Simulation summary

crystal	space group	system	functional	result
tetragonal Al4CuAg	P4/mmm, No. 123	in the AgCuGa4 lattice	rMGGAC	density of states within about 0.2 eV of the Fermi level 0.239 states/eV per atom
trigonal Ge4PbC3	P3m1, No. 156	-	HSE06	volume 16.2 Å³ per atom
CaLaPdCu	Amm2	-	HSE06	lowest optical phonon at the zone centre (negative if imaginary) 86.09 cm⁻¹
tetragonal magnesium selenate	I-4, No. 82	-0.75% equibiaxial strain in (001)	PBE0+SOC	calculated band gap 7.06 eV